Computed values

Crystal & Space group & Case & experiment & Method & Remark & Result \\
\hline
tetragonal AsCaCr4LiMg4O24Si5 & I-4c2 & - & - & r2SCAN+U & - & net magnetic moment 0.00 μB per atom \\
orthorhombic Sn2Sr3Zn2 (001) & Immm & - & - & r2SCAN & on (001), N next to Sr, H to Sn & energy of NH3's fragments side by side in r2SCAN -0.42 eV \\
monoclinic BiCu2O3 & P21/m & - & - & r2SCAN+U+rVV10 & - & bulk modulus 65 GPa \\
BaCu2SnSe4 & P3121 & - & BaCu2SnSe4 (orthorhombic, Ama2): density = 5.555 g/cm³ (calculated from X-ray cell) & r2SCAN+rVV10 & - & density 5.55 g/cm³; energy above competing phases 10 meV/atom; cohesive energy 3.96 eV/atom \\
orthorhombic PdSi (011) & - & - & - & r2SCAN & on (011), nearest to Si & barrier to splitting adsorbed H2S in r2SCAN 0.07 eV; transition-state energy for splitting H2S in r2SCAN -0.22 eV \\
monoclinic AlGa3N4 & P21/m & carriers: holes & - & HSE06 & or more & hole mass in HSE06, in the heaviest direction 50 mₑ \\
tetragonal CdLi2Se4Si & P-421m & - & - & HSE06 & - & theoretical least direct gap 3.14 eV; theoretical band gap with spin-orbit coupling 2.96 eV \\
cubic C4TaZr3 & Pm-3m & - & - & r2SCAN & - & theoretical band gap 0.00 eV \\
hexagonal GdS6Sc3 & P63/m & - & - & r2SCAN & the magnetic order is undecided & net magnetic moment 0.00 μB per atom \\
orthorhombic CsO2V & P212121 & - & - & r2SCAN+U & - & shear modulus 20 GPa; Young's modulus 52 GPa \\
tetragonal H2Zn & I-42d & - & - & HSE06 & - & theoretical least direct gap 5.69 eV \\
tetragonal O15Ta2V4 & P4/n & - & - & r2SCAN & - & bulk modulus 46 GPa \\
rhombohedral CsIn14Ni12Rb & R3m & - & - & r2SCAN+rVV10 & - & formation energy -0.21 eV per atom \\
CaCoSi2O6 & C2/c & neutral O vacancy, O-rich & - & r2SCAN+U & - & formation energy 5.90 eV \\
trigonal S2Sn & P-31c & - & - & r2SCAN+rVV10 & - & net magnetic moment 0.00 μB per atom \\
LiBaP & P-6m2 & - & - & HSE06 & - & theoretical least direct gap 1.36 eV; theoretical band gap with spin-orbit coupling 1.36 eV; density 3.86 g/cm³; energy above competing phases 39 meV/atom \\
rhombohedral Ge2O3 & R-3 & - & - & r2SCAN & - & density 4.62 g/cm³; cohesive energy 4.81 eV/atom \\
monoclinic AlGaIn2P4 & Pc & - & - & HSE06 & - & theoretical least direct gap 2.31 eV \\
Zn8Al7SbAs8S8 & R3m & - & - & r2SCAN & - & net magnetic moment 0.00 μB per atom \\
rhombohedral CuNSZr & R-3m & - & - & r2SCAN & - & bulk modulus 147 GPa \\
Li2BeNb2O5 & R3m & - & - & r2SCAN & - & volume 9.1 Å³ per atom \\
tetragonal B2MoW & I41md & - & - & r2SCAN & - & volume 10.3 Å³ per atom \\
triclinic O12ReTi5 & P-1 & - & - & r2SCAN+U & - & bulk modulus 183 GPa \\
tetragonal Pt12Zr & I4/mmm & - & - & r2SCAN & - & theoretical band gap 0.00 eV \\